Calculated properties

We ran rev-vdW-DF2 on MoRe2Te6 [#187] and found that its V/N is 26.8 A^3/atom.
When CuNbRh2Ti [#40] is calculated with HISS, the DOS near EF (about ±0.4 eV) is 0.501 states/eV per atom.